crystal & case & method & remark & result \\
\hline
chlorine incorporated in place of oxygen in a low-density amorphous InGaZnO$_{4}$ network (mass density 5.24 g/cm³) & at an O site originally bonded to Zn at 1.99 Å, Zn at 2.00 Å, In at 2.05 Å, In at 2.16 Å & HSE06 & a learned potential made the glass; not checked against measurements; one site in one model; the ion has left its site, so it's more like an interstitial near a neutral vacancy; includes a lasting rearrangement of the glass & (+/-) transition level below the conduction band -0.69 eV \\
amorphous SiO2 with 4.1 OH per nm² & reaction O-H* + Mo(cht)(CO)3 → O-Mo(CO)3(cht·H)* (Mo(cht)(CO)3 = tricarbonyl(cycloheptatriene)molybdenum) at a full inhibitor layer of bis(dimethylamino)dimethylsilane (bound by SiMe2(NMe2)2 + H* → SiC4H12N* + C2H7N; 2.1 per nm²), 1.45 nm² cell, gas at 10 Pa & transition-state theory on HSE06-D3(BJ)//r2SCAN+rVV10 & not checked against measurements; one patch of a glass that a learned potential made; the slab has a lower form; with estimated vibrations & base-10 logarithm of the unimolecular rate constant from the adsorbed state in s⁻¹ at 250 °C -5.5 \\